{"formula": "Al8N7P", "sg": "Cm, #8", "case": "Va_N^0 (site 6 of 7), 32-atom simulation cell", "xc": "GGA-PBEsol", "remark": "doubtful: the moment doesn't fit the electron count, so bands are partly filled on this k-mesh", "M_tot per cell [μ_B]": 0.750, "largest on-site spin moment [μ_B]": 0.042}
{"formula": "Ag12CuAu", "sg": "Cmmm, #65", "xc": "r²SCAN", "mean interatomic distance between gold and its 12 nearest neighbouring atoms [angstrom]": 2.843}